First-principles data

r2SCAN+rVV10 run on Mg6TiO8(100) (Fm-3m) finished: surface energy per unit area = 1.22 J m⁻²
r2SCAN meta-GGA run on Mg2Ag5(11-3) (C2/c) finished: surface energy per unit area = 0.97 J m⁻²
r2SCAN meta-GGA run on Tl2SeCl6(331) (Fm-3m) finished: surface energy per unit area = 0.09 J m⁻²
r2SCAN meta-GGA run on Sr2SbCl(105) (I41/amd) finished: surface energy per unit area = 0.42 J m⁻²
r2SCAN meta-GGA run on Fe2Zn(20-21) (P-3m1) finished: surface energy per unit area = 1.94 J m⁻²
r2SCAN meta-GGA run on HfFe6Al6(010) (Immm) finished: surface energy per unit area = 2.07 J m⁻²
r2SCAN+rVV10 run on Li3IrIn4(001) (I4/mmm) finished: surface energy per unit area = 0.98 J m⁻²
r2SCAN meta-GGA run on GeSiO4 (I-4), (123) surface (remark: may be polar) finished: surface energy per unit area = 1.73 J m⁻²
r2SCAN meta-GGA run on Ca4Ni2RuC5 (C2/m), (111) surface finished: surface energy per unit area = 0.96 J m⁻²
r2SCAN+rVV10 run on Cu2ZnSiTe3S(11-1) (Cm) finished: surface energy per unit area = 0.56 J m⁻²
r2SCAN meta-GGA run on TiWTc(001) (Cmcm) finished: surface energy per unit area = 3.08 J m⁻²
r2SCAN+rVV10 run on Cu2InBSe4 (I-4), (101) surface finished: surface energy per unit area = 0.47 J m⁻²
r2SCAN+rVV10 run on ordered AlSe0.5S0.5(11-20) (P3m1) finished: surface energy per unit area = 0.35 J m⁻²
r2SCAN meta-GGA run on ScPdGa (Pnma), (100) surface finished: surface energy per unit area = 1.47 J m⁻²
r2SCAN meta-GGA run on TiVFe6(110) (P4/mmm) finished: surface energy per unit area = 2.64 J m⁻²
r2SCAN meta-GGA run on MgMnTi2O6(10-17) (R3) finished: surface energy per unit area = 1.11 J m⁻²
r2SCAN+rVV10 run on Hf2ZnN(20-21) (P63/mmc) finished: surface energy per unit area = 2.09 J m⁻²
r2SCAN+rVV10 run on ordered BaHf0.125Ti0.875O3(211) (I4mm) (remark: may be polar) finished: surface energy per unit area = 1.60 J m⁻²
r2SCAN meta-GGA run on beta-diniobium nitride(10-11) finished: surface energy per unit area = 2.82 J m⁻²
r2SCAN meta-GGA run on Mg2Pd3Sb(11-20) (P-3m1) finished: surface energy per unit area = 0.90 J m⁻²
r2SCAN meta-GGA run on CdSnGeSbP(11-1) (P1) finished: surface energy per unit area = 0.45 J m⁻²
r2SCAN meta-GGA run on B2 ScAg (Pm-3m), (110) surface finished: surface energy per unit area = 1.26 J m⁻²
r2SCAN meta-GGA run on α-gallium oxide(10-11) (R-3c) finished: surface energy per unit area = 1.62 J m⁻²
r2SCAN meta-GGA run on SrRh2Ge2(103) (I4/mmm) finished: surface energy per unit area = 1.12 J m⁻²